Cs3Bi (P63/mmc)
functional: DFT-PBEsol
heat of formation: -0.3 eV per atom

GeMoCSn (Pmm2)
functional: DFT-PBEsol
heat of formation: 0.7 eV per atom

CuPt-ordered InGaAs2, -1.5% (0001) biaxial strain
functional: DFT-PBE
atomic volume: 26 A^3/atom

Mg1 Ti1 (P4/mmm)
functional: DFT (LDA)
remark: doubtful
heat of formation: 0.2 eV per atom

Li2MoF6 (lithium hexafluoromolybdate(IV)) (P4_2/mnm)
functional: PBEsol0
theoretical electronic band gap: 2.9 eV

B1 Gd1 Rh3 (Pm-3m), uniaxial ε_[001] = -3.6%, ε_⊥ = 0
functional: DFT-PBE
electronic density of states near the Fermi level (within about 0.2 eV): 0.658 states/eV per atom
degree of spin polarisation around E_F: 0.53 %
maximum atom-resolved spin moment: 7.035 μ_B

S2 Sn1 Zn1 (P-6m2)
functional: rev-vdW-DF2
atomic volume: 28 A^3/atom

S (elemental sulfur) (P3_121)
functional: SevenNet-0 (machine-learned potential)
remark: doubtful: it relaxed to a cell whose proportions differ from the given one's by over 8%
bulk modulus B: 3 GPa
expt.: S (orthorhombic, Fddd): bulk modulus = 7.7 GPa